DFT results

We ran LAK on r2SCAN geometries on a Zn atom (bonded to 4 O; 3.54 Å from the defect) at an O vacancy (charge +2; the missing O was bonded to 1 Ga and 2 Zn; nearest metals Zn at 2.0 Å, Ga at 2.0 Å, Zn at 2.2 Å, Ga at 3.2 Å and Zn at 3.2 Å) in amorphous gallium zinc oxide with an atomic Ga:Zn ratio of 1:2 (remark: such values missed their lab check; a learned potential made the glass; includes a lasting rearrangement of the glass; the sign means little, as η is near 1) and found that its quadrupole coupling C_Q of ⁶⁷Zn is -27.3 MHz.
When the bound B–vacancy pair, with the vacancy on the C site, in vanadium aluminium carbide (P63/mmc, #194) (B coordinated by 6 V) is calculated with PBEsol on rescaled r2SCAN geometries (remark: not checked against measurements), the binding energy of interstitial B to the vacancy (positive if they attract, without zero-point energy) is 3.64 eV and the binding energy of interstitial B to the vacancy (positive if they attract, with zero-point energy from r2SCAN) is 3.60 eV.
When an O atom (bonded to C; O-C 1.14 Å; one of 3 alike) of intact adsorbed Mo(CO)6 on adsorbate-free β-Si3N4(0001) (coverage = 0.67/nm2) is calculated with HSE06 ΔSCF on r2SCAN+rVV10 geometries (remark: not checked against measurements; the surface is metastable, as it has a lower form; at best metastable, as a reacted form is lower), the core-level O 1s binding-energy shift (relative to O bonded to C in gaseous hexacarbonylmolybdenum) is -0.86 eV.
When the 11 O atoms (those within 4 Å of the defect) at an O vacancy (charge +2; the missing O was bonded to 1 In, 1 Ga and 1 Zn; nearest metals Ga at 2.2 Å, In at 2.5 Å, Zn at 2.6 Å, In at 3.1 Å and Ga at 3.5 Å) in amorphous oxide with a metal composition of In:Ga:Zn = 3:2:1 is calculated with r²SCAN (remark: not checked against measurements; a learned potential made the glass; without the cell's charged background, about 0.2 eV higher per unit of positive charge), the mean initial-state O 1s binding-energy shift (relative to the same atoms without the defect) is 0.30 eV.
We ran r2SCAN+rVV10//rev-vdW-DF2 on the OOH adsorbate on Ir(111) precovered with ethylcyclopentadienyl at an areal density of 1.9 nm⁻² (surface cell area 1.61 nm²) (remark: the same calculation in rev-vdW-DF2 missed its lab check on clean surfaces; an adsorbed state may be short-lived) and found that its formation energy (against H2O(g) and H2(g)) is 3.12 eV.
We ran r2SCAN+rVV10 on an O vacancy near the interface of amorphous Al2O3 on monolayer MoS2 (2.1 Å into the amorphous Al2O3 from interface 1, at a site bonded to 3 Al, Fermi level at the VBM of monolayer MoS2, against O2 molecules) (remark: one site in one model; not converged with the cell's size; not checked against measurements) and found that its formation energy (charge +1) is 5.18 eV and its formation energy (charge 0) is 6.60 eV.
When the reaction MoBr4* → MoBr3* + Br* on Si-terminated Mo3Si(110) precovered with 7.4 CH3 per nm² (surface cell area 1.35 nm²) is calculated with RPBE//rev-vdW-DF2 (remark: the layer has a lower arrangement that the search missed; the barrier may be far too high, as the top wasn't joined to the reactant; any barrier to entering the layer is left out; no saddle, as the path falls straight to the products), the energy of the proposed path's top relative to the gas-phase reactant is 3.51 eV.
We ran optB88-vdW//rev-vdW-DF2 on the surface step AlH(CH3)2(ads) → AlH(CH3)(ads) + CH3(ads) on Al-terminated θ-CuAl2(001) with a preadsorbed hfac coverage of 2.2 nm⁻² (1.83 nm² cell, hfac: hexafluoroacetylacetonate) (remark: the same calculation in rev-vdW-DF2 missed its lab check on clean surfaces' barriers; counts from the reactant's rearranged layer; the search may have missed a lower arrangement of the layer) and found that its energy of the transition state relative to the gas-phase reactant is -1.34 eV.
We ran r2SCAN+rVV10 on yttrium-doped HfO2 in the polar Pca2_1 phase, Y on 6.25% of cation sites with compensating V_O on 1.56% of O sites (Hf30Y2O63 SQS (one configuration), (111) film strained biaxially by -1%, collective polarization reversal with role reversal of polar and spacer layers) (remark: this method missed its lab check; real films switch at far lower fields) and found that its intrinsic coercive field from the path's steepest slope (forward) is 14.6 MV/cm and its intrinsic coercive field from the path's steepest slope (backward) is 11.7 MV/cm.
When an O atom (bonded to 4 Ga; to 3 Ga without the defect; 3.85 Å from the defect) at an O vacancy (charge +2; the missing O was bonded to 2 Ga and 1 Zn; nearest metals Ga at 1.6 Å, Ga at 2.4 Å, Zn at 2.8 Å, Ga at 3.4 Å and Ga at 3.6 Å) in amorphous gallium zinc oxide with an atomic Ga:Zn ratio of 5:1 is calculated with r²SCAN (remark: such values missed their lab check; a learned potential made the glass), the quadrupole coupling C_Q of ¹⁷O is 2.18 MHz and the field-gradient asymmetry η is 0.77.
We ran PBEsol ΔSCF on r2SCAN geometries on an added N atom (bonded to 3 Ti at 2.07 to 2.26 Å and 2 Hf at 2.09 to 2.26 Å; 1.5 Å outside the electrode's outer plane that the polarization points towards) at interstitial N (1.5 Å outside the electrode's outer plane that the polarization points towards) in a stack of o-phase Hf0.5Zr0.5O2 MIM stack (TiN(111) electrodes, O excess of 5.6 atoms nm⁻²) (remark: atoms' shifts narrowly missed their lab check; one small model of the interface; the oxide has a head-to-head domain wall; includes a wider rearrangement of the stack) and found that its core-level N 1s binding energy (from the Fermi level, calibrated to one measured line) is 397.42 eV, its core-level N 1s binding-energy shift (relative to the mean line inside the electrode without the defect) is 0.18 eV, its initial-state part of the N 1s shift (relative to the mean line inside the electrode without the defect) is -0.05 eV and its final-state (screening) part of the N 1s shift (relative to the mean line inside the electrode without the defect) is 0.23 eV.
We ran r²SCAN on an extra Tl atom in fluorosilicate glass (SiOF) with 7% F (total cell charge 0, mean over cells of the lowest-energy site) (remark: the glass is a bond-switching model) and found that its Bader charge of Tl is 0.17 e and its net spin moment is 1 μB.
When a Ga atom (bonded to 4 O; 2.86 Å from the defect) at an O vacancy holding two H (charge +2; as one H on metal and a hydroxyl; the missing O was bonded to 2 Ga and 1 Zn; nearest metals Ga at 1.8 Å, Zn at 2.2 Å, Ga at 2.9 Å, Zn at 3.1 Å and Ga at 3.2 Å) in amorphous gallium zinc oxide with an atomic Ga:Zn ratio of 1:1 is calculated with HSE06 on r2SCAN geometries (remark: such values missed their lab check; a learned potential made the glass), the quadrupole coupling C_Q of ⁷¹Ga is -27.0 MHz.
When regular Al–O bond, near-interface, Al2O3 on Si(001) (1.8 Å into the amorphous Al2O3 from interface 1, the upper (001) face of Si against Al2O3, total charge 0, reaction: Al-O + H2O → Al-OH + H-O) is calculated with r2SCAN+rVV10 (remark: one path at one site in one model; an end point may not be fully relaxed; more than one step, with one saddle converged; the path dips below its start; not checked against measurements), the forward barrier is 0.52 eV.
We ran HSE06 on the Na_Mg–H_i pair in rock-salt magnesium monoxide (charge -1, spin 1/2, about C3v symmetry, nucleus: O with 1 H at 1.95 Å, 5 Mg at 1.98 to 2.17 Å and 1 Na at 2.30 Å, 1.95 Å from the atom with the most spin, mean of 3 alike) (remark: this charge is never the stable one) and found that its isotropic ¹⁷O hyperfine coupling a is -80.5 MHz, its axial ¹⁷O hyperfine coupling b (A∥ = a + 2b) is -18.2 MHz, its quadrupole coupling eQVzz/h of ¹⁷O is 1.25 MHz, its field-gradient asymmetry η is 0.37, its net spin on the atom (in its Voronoi cell) is 0.108 electrons and its net s spin on the atom (in its PAW sphere) is 0.010 electrons.
We ran r2SCAN+rVV10//rev-vdW-DF2 on the reaction Co(iPr-amd)2* → Co(CH3CH(CH3)NC(CH3)NC(CH3)CH3)(iPr-amd)* + H* on Co/Si-terminated CoSi(100) precovered with 3.8 I per nm² (1.56 nm² cell, iPr-amd: N,N'-diisopropylacetamidinate) (remark: the same calculation in rev-vdW-DF2 missed its lab check on clean surfaces' barriers; the energy of spin polarization is rev-vdW-DF2's; the program warned about an electronic state; the search may have missed a lower arrangement of the layer; the slab's lower magnetic state isn't used; may be off by tenths of an eV, from the treatment of spin; may be bound too weakly, as this method favours another spin; it binds differently on the clean surface) and found that its energy of the transition state less that on the clean surface, both relative to the gas is 2.25 eV.
We ran HSE06 on near-interface Ga_Hf in an a-HfO2/a-In3GaZn2O8 stack (2.0 Å into the amorphous HfO2 from interface 2, at a site bonded to 7 O, Fermi level at the VBM of amorphous In3GaZn2O8, against α-Ga and hcp Hf) (remark: one site in one model; a hybrid's energy for a metal is a doubtful reference; not checked against measurements) and found that its formation energy (charge +1) is 5.86 eV, its formation energy (charge 0) is 7.72 eV and its formation energy (charge -1) is 8.55 eV.
When Nb(CH3)3Cl2 adsorbed on Si-terminated NbSi2(10-12) precovered with 5.2 I per nm² (1.53 nm² cell) is calculated with r2SCAN+rVV10//rev-vdW-DF2 (remark: the same calculation in rev-vdW-DF2 missed its lab check on clean surfaces; it binds differently on the clean surface), the change in adsorption energy from the clean surface (positive if weaker) is 0.99 eV.
We ran ωB97M-V//ωB97X-D3(BJ) on the gas-phase reaction Ru(cyclo[CHCHCHCHN])(EtCp) + Si(O)(OSiH3)3 → Ru(cyclo[C(CHCH3)CHCHCHCH])(cyclo[CHCHCHCHN]) + Si(OH)(OSiH3)3 (second reactant: a molecular model of a non-bridging oxygen, which is an Si-O radical; surface modeled: silica) (remark: not checked against measurements) and found that its reaction enthalpy at 298 K is -125.8 kJ/mol, its Gibbs energy of reaction at 100 °C and 1 bar is -127.9 kJ/mol, its Gibbs energy of reaction at 200 °C and 1 bar is -128.8 kJ/mol, its Gibbs energy of reaction at 300 °C and 1 bar is -130.0 kJ/mol and its Gibbs energy of reaction at 400 °C and 1 bar is -131.3 kJ/mol.
We ran r²SCAN on Y_Ba in rhombohedral barium metatitanate and found that its distance from the Y atom to its nearest neighbour, O (charge +1) is 2.30 Å and its displacement of the Y atom from the lattice site (charge +1) is 0.51 Å.
When an O atom (neighbours Ga at 1.87 Å (which has 4 O), Ga at 1.88 Å (4 O), Ga at 1.91 Å (4 O); 2.2 Å from the defect) at an O vacancy holding one H (charge +1; as H on metal; the missing O was bonded to 3 Ga; nearest metals Ga at 2.0 Å, Ga at 2.0 Å, Ga at 2.2 Å, Ga at 3.1 Å and Ga at 3.3 Å) in Ga2O3 in the amorphous phase is calculated with LAK on r2SCAN geometries (remark: such values missed their lab check; a learned potential made the glass), the quadrupole coupling C_Q of ¹⁷O is 6.65 MHz and the field-gradient asymmetry η is 0.25.
When an O atom (of a hydroxyl; neighbours In at 2.20 Å (which has 6 O), In at 2.20 Å (7 O), In at 2.48 Å (6 O); H at 0.989 Å; 0.99 Å from the defect) at interstitial H (charge +1; as a hydroxyl; nearest metals In at 2.5 Å, In at 2.6 Å, Ga at 2.6 Å, In at 3.0 Å and In at 3.3 Å) in amorphous indium gallium oxide with an atomic In:Ga ratio of 2:1 is calculated with r²SCAN (remark: not checked against measurements; a learned potential made the glass; without the cell's charged background, about 0.2 eV higher per unit of positive charge; with the core hole its sign may differ), the initial-state O 1s binding-energy shift (relative to its element's mean in the defect-free film) is 0.71 eV and the initial-state O 1s binding-energy shift (relative to the same atom without the defect) is 1.11 eV.
We ran TASK on r2SCAN+rVV10 geometries on a shorted capacitor of wurtzite Al0.67Sc0.33N (0001) between Mo(110) electrodes (8 cation planes thick, ordered alloy with zigzag chains of the rarer cation, bcc Mo strained to fit the film, abrupt single-domain model, with Ru in place of the metal of the electrode's first plane at its top interface) (remark: not checked against measurements; an electrode reconstructed; such voltages were far off in lab checks, mostly with the wrong sign) and found that its built-in voltage (top electron barrier minus bottom, at zero displacement field) is 0.28 V.
We ran PBEsol at r2SCAN's lattice on Al on C's site next to O on C's site in C (Fd-3m) (charge 0, Cs symmetry, atom: the defect's O, with 2 C and 1 Al as neighbours) and found that its single-atom (Einstein) wavenumber (stiffest axis, with all other atoms held) is 865 cm-1.
When single-layer Al2Se3 with an α-In2Se3-type structure (relaxed from a polar start, tetrahedral metal below and octahedral metal above) is calculated with HSE06 on r2SCAN+rVV10 geometries (remark: not checked against measurements), the valence band maximum relative to the vacuum above (at 0.24 of the way from Γ to M) is -7.112 eV and the conduction band minimum relative to the vacuum above (at M) is -4.728 eV.
When a silver dopant on a dysprosium site in cubic dysprosium(III) oxide (site 8a, first shell 6 × O at 2.28 Å on average, μi = μi(elemental)) is calculated with HSE06 (remark: the guest's 4f shell is frozen; not checked against measurements), the formation energy with Fermi level at valence band top (charge -2) is 14.94 eV.
When the reaction O-Ta(NMe2)4* + H2O → O-Ta(NMe2)3(OH)* + HNMe2 (co-reactant's ligand exchange; following O-H* + Ta(NMe2)5 → O-Ta(NMe2)4* + HNMe2; the grafted Ta is bonded to one O and one OH of the surface) on amorphous Ta2O5 with 4.7 OH/nm² (1.27 nm² surface cell) is calculated with rev-vdW-DF2//r2SCAN+rVV10 (remark: r2SCAN+rVV10 missed its lab check on barriers; a barrierless path may exist; one patch of a glass that a learned potential made; the path ends above the lowest product, and the step's own rise may be far lower), the overall barrier (largest rise from any state to a later one, desorption included) is 0.81 eV.
We ran HSE06 + a hydrogenic model with r2SCAN's band mass on La_Mg in Zn3MgSe4 (P-43m, #215) (ordered phase of the alloy) (remark: less sure for a partly filled d or f shell; the host's gap may be too narrow; this method missed its lab check) and found that its transition level above valence band (+1/0) is 2.61 eV and its transition level below conduction band (+1/0) is 0.03 eV.
When HF-mediated Sc–O bond scission in the Sc2O3 model cluster ScCl2(H2O)-OSc(OH)2(H2O) in water (with 3 extra explicit water molecules and 1 M etchant, route where the new group first attaches to the metal) is calculated with LC-ωPBE-D3(BJ)/SMD//B3LYP-D4 (remark: this method missed its lab check; the change with temperature is unreliable; the metal has fewer neighbors than in many solids, so may react far more easily than its film; the metal may hold too few waters; ωB97M-V's barriers on metals are below measured ones; forms with a further bridge, which can be much lower, were left out), the log10 of the Eyring rate per bond in s⁻¹ (80 °C, 1 mol/L of etchant) is 4.5.
We ran RPBE//rev-vdW-DF2 on *H2O → *OH + *H on C6H6*-precovered Mo(110), 1.7 C6H6* nm⁻² (surface cell area 1.75 nm²) (remark: any barrier to entering the layer is left out) and found that its energy of the transition state relative to the gas-phase reactant is 0.48 eV.
We ran HSE06 on the Si_Ga–Vac_Ga pair in zinc-blende gallium monoarsenide (charge 0, spin 1, about C1 symmetry, nucleus: As with 3 Ga at 2.45 to 2.46 Å, with the most spin) (remark: the ground state is unsure) and found that its quadrupole coupling eQVzz/h of ⁷⁵As is 109 MHz, its field-gradient asymmetry η is 0.11, its net spin on the atom (in its Voronoi cell) is 0.562 electrons, its net s spin on the atom (in its PAW sphere) is 0.018 electrons and its net p spin on the atom (in its PAW sphere) is 0.277 electrons.
When a free-standing (101)-oriented anatase TiO2 film (I41/amd, 6 cation layers thick) (2×1 surface cell, unpassivated surfaces, 2 Ga_Ti and 1 V_O per 39 Å² supercell, dopants in the first (outermost) cation layer) is calculated with one-shot HSE06 on r2SCAN+rVV10 orbitals and geometries (remark: not checked against measurements; the k-mesh can miss a band edge), the ionisation energy (face near the dopants) is 7.94 eV and the ionisation energy (far face) is 8.40 eV.